First-principles data

| compound | case | functional | remark | result |
|---|---|---|---|---|
| anatase TiO2 with 1 Ga for Ti and 1 interstitial Li in 8 formula units | lowest arrangement found, stress-free, space group P222, the ideal anatase cell's axes a ≤ b | GGA-PBEsol | not checked against measurements | a 3.797 Å; b 3.797 Å; length of lattice vector c 9.522 Å; volume per formula unit 34.32 Å^3; largest departure of a unit-cell angle from 90° 0.1 deg |
| the reaction CH2CHC* → CHCHC* + H* on N-terminated ε-TaN(10-11) | - | harmonic transition-state theory on RPBE//rev-vdW-DF2 | - | log10(k_1/s⁻¹), forward step, T = 200 °C 3.1; log10(k_1/s⁻¹), forward step, T = 300 °C 4.9; log10(k_1/s⁻¹), forward step, T = 400 °C 6.2; log10(k_rev/s⁻¹) at 300 °C, per site at unit coverages 3.1 |